Formula & Space group & Functional & Result \\
\hline
BeCd2MgTe4 & #6 & r2SCAN+D4 & hole mass (harmonic mean over directions) 0.366 m_e \\
Al2Mg2Se3Te2 & #164 & PBEsol+D3 & hole mass (harmonic mean over directions) 0.812 m_e \\
Na2SeI4 & #139 & LAK & hole mass (harmonic mean over directions) 1.555 m_e \\
BeCdZn2Te4 & R3m & DFT (PBEsol) & hole mass (harmonic mean over directions) 0.256 m_e; shear modulus (Hill average) 22.27 GPa; Young's modulus (Hill average) 58.03 GPa; elastic constant C11 80.04 GPa; elastic constant C12 32.09 GPa \\